Simulation summary

We ran LDA on ε-Al8Fe5 and found that its ΔEf is -0.32 eV atom⁻¹.
When Ni3ZnMg4O8 (P-6m2, no. 187) is calculated with HSE06, the ΔEf is -2.04 eV atom⁻¹.
When Ca2SrBa4 (R-3m, no. 166) is calculated with PBEsol, the ΔEf is 0.01 eV atom⁻¹.
We ran HSE06 on Ru5Hf4Y (P4/mmm, no. 123) (remark: doubtful: it includes the strain energy of another functional's geometry) and found that its ΔEf is -0.92 eV atom⁻¹.
When CrTi3HfN4 (Cm, no. 8) is calculated with SevenNet-l3i5 (machine-learned potential), the ΔEf is -1.39 eV atom⁻¹.
When Ga3B4P7 (I-4m2, no. 119) is calculated with PBEsol, the ΔEf is -0.22 eV atom⁻¹.
We ran MS-PBEl on RuBaO3 (Imma, no. 74) (remark: doubtful: it includes the strain energy of another functional's geometry) and found that its ΔEf is -1.71 eV atom⁻¹.
We ran HSE06 on orthorhombic perovskite TiMgO3 (Pnma, no. 62) and found that its ΔEf is -3.02 eV atom⁻¹. In the lab, TiMgO3 (geikelite, R-3) shows a formation enthalpy of -1572.8 kJ/mol (298.15 K).
We ran LDA on Sn2InY2 (P4/mbm, no. 127) (remark: doubtful: it includes the strain energy of another functional's geometry) and found that its ΔEf is -0.63 eV atom⁻¹.
When SnZr3O8 (I-42m, no. 121) is calculated with r2SCAN, the ΔEf is -3.22 eV atom⁻¹.
We ran PBEsol on Cu7Zn2 (P-62m) and found that its ΔEf is -0.02 eV atom⁻¹.
When AgCuBa4O8 (Cmmm, no. 65) is calculated with r2SCAN, the ΔEf is -1.90 eV atom⁻¹.